Simulation summary

binary-encounter-Bethe (BEB) theory on G0W0 levels//ωB97X-D3(BJ) run on gaseous SbH2(tBu), name: (tert-butyl)dihydridoantimony (remark: not checked against measurements) finished: Maxwellian-averaged ionization rate coefficient at an electron temperature of 2 eV = 6.1e-16 m³/s, Maxwellian-averaged ionization rate coefficient at an electron temperature of 3 eV = 4.5e-15 m³/s, Maxwellian-averaged ionization rate coefficient at an electron temperature of 5 eV = 2.7e-14 m³/s, Maxwellian-averaged ionization rate coefficient at an electron temperature of 10 eV = 1.3e-13 m³/s